Compound; Symmetry; System; Method; Result; measured
Ag2PtPd; F222, orthorhombic; -; r2SCAN; "ρ 13.37 g/cc; mean nearest-neighbour distance 2.823 Å; average distance d_avg from Pd to the 12 nearest atoms 2.832 Å; average distance d_avg from Pt to the 12 nearest atoms 2.832 Å"; -
Mg3BN3; P63/m; -; r2SCAN; "ρ 2.959 g/cc; mean nearest-neighbour distance 1.737 Å; a-axis length 6.036 Å; unit cell dimension c 4.473 Å; shortest distance between magnesium and a neighbouring atom 2.054 Å"; Mg3BN3 (hexagonal, Mg3BN3(I), low-pressure phase, P63/mmc): density 2.4 g/cm³ (calculated from lattice parameters)
Zn3Cu2Rh; P4/mmm, tetragonal; -; r2SCAN; "ρ 9.244 g/cc; mean nearest-neighbour distance 2.543 Å; a-axis length 2.936 Å; unit cell dimension c 8.881 Å; mean bond length between the Cu site and its 14 nearest neighbours 2.711 Å"; -
Mo6As5P; P-62m, hexagonal; -; r2SCAN; "ρ 8.564 g/cc; mean nearest-neighbour distance 2.508 Å; a-axis length 5.770 Å; unit cell dimension c 6.598 Å; average distance d_avg from P to the 6 nearest atoms 2.482 Å; average distance d_avg from As to the 6 nearest atoms 2.545 Å"; -
RbHI2; I4/mcm; -; r2SCAN; "ρ 3.696 g/cc; mean nearest-neighbour distance 2.389 Å; a-axis length 8.196 Å; unit cell dimension c 9.104 Å; mean bond length between the Rb site and its 8 nearest neighbours 3.814 Å"; -
WScSr2S3O3; Cm, monoclinic; -; r2SCAN; "ρ 5.085 g/cc; mean nearest-neighbour distance 2.210 Å; a-axis length 8.985 Å; lattice parameter b 7.842 Å; unit cell dimension c 6.756 Å; conventional unit-cell parameter β 131.2 degrees"; -
Pb3ZrSr4O12; P-1, triclinic; -; r2SCAN; "ρ 7.191 g/cc; mean nearest-neighbour distance 2.208 Å; a-axis length 5.850 Å; lattice parameter b 5.957 Å; unit cell dimension c 8.317 Å; average distance d_avg from Zr to the 6 nearest atoms 2.103 Å"; -
Zn2PtGe; P6_3/mmc, hexagonal; -; r2SCAN; "ρ 10.42 g/cc; mean nearest-neighbour distance 2.541 Å; a-axis length 4.292 Å; unit cell dimension c 7.960 Å; mean bond length between the Ge site and its 3 nearest neighbours 2.478 Å"; -
SnGeSSe3; Pm, monoclinic; -; r2SCAN+D3(BJ); "ρ 5.347 g/cc; mean nearest-neighbour distance 2.538 Å; a-axis length 6.362 Å; lattice parameter b 3.671 Å; unit cell dimension c 12.24 Å; conventional unit-cell parameter β 90.28 degrees"; -
SrBa3I4Br4; Pm, monoclinic; -; r2SCAN; "ρ 4.968 g/cc; mean nearest-neighbour distance 3.370 Å; a-axis length 8.718 Å; lattice parameter b 5.055 Å; unit cell dimension c 10.06 Å; conventional unit-cell parameter β 90.42 degrees"; -
CuPtLa2; Amm2, orthorhombic; -; r2SCAN; "ρ 8.815 g/cc; mean nearest-neighbour distance 2.960 Å; a-axis length 4.560 Å; lattice parameter b 4.017 Å; unit cell dimension c 11.03 Å; mean bond length between the Pt site and its 9 nearest neighbours 3.049 Å"; -
AlAuHf; F-43m, cubic; (001) in-plane biaxial strain of +1%; r2SCAN; "ρ 10.90 g/cc; mean nearest-neighbour distance 2.710 Å; shortest Al–neighbor distance in the first coordination shell 2.710 Å; distance from Al to its farthest first-shell neighbor 2.710 Å; (001) out-of-plane strain -0.954 %"; -
Hg2MgSe2Te; Imm2, orthorhombic; -; HSE06; "ρ 6.453 g/cc; mean nearest-neighbour distance 2.646 Å; a-axis length 4.434 Å; lattice parameter b 13.23 Å; unit cell dimension c 6.239 Å; mean bond length between the Hg site and its 4 nearest neighbours 2.722 Å"; -
CoV2C; R3m, rhombohedral; -; r2SCAN; "ρ 6.597 g/cc; mean nearest-neighbour distance 2.136 Å; a-axis length 2.832 Å; unit cell dimension c 18.79 Å; mean bond length between the Co site and its 12 nearest neighbours 2.703 Å"; -
Bi2GaInMg4N8; Pm, monoclinic; -; r2SCAN; "ρ 5.991 g/cc; mean nearest-neighbour distance 2.050 Å; a-axis length 5.506 Å; lattice parameter b 6.829 Å; unit cell dimension c 5.984 Å; conventional unit-cell parameter β 90.20 degrees"; -
PdTeSe4; P2/m; -; r2SCAN; "ρ 6.329 g/cc; mean nearest-neighbour distance 2.541 Å; a-axis length 4.761 Å; lattice parameter b 3.855 Å; unit cell dimension c 7.866 Å; conventional unit-cell parameter β 91.67 degrees"; -